DFT results

Crystal  System  Theory  Remark  Oxygen-17 quadrupolar coupling C_Q [MHz]  ηQ
low-density a-InGaZnO₄ model with ρ = 4.75 g·cm⁻³  O atom (bonded to 1 In and 3 Zn; 2.75 Å from the defect) at an O vacancy holding two H (charge 0; as two H on metals; the missing O was bonded to 1 Ga and 2 Zn; nearest metals Ga at 1.8 Å, Zn at 2.0 Å, Zn at 2.8 Å, In at 2.9 Å and Ga at 3.7 Å)  r²SCAN  such values missed their lab check; a learned potential made the glass  -2.02  0.68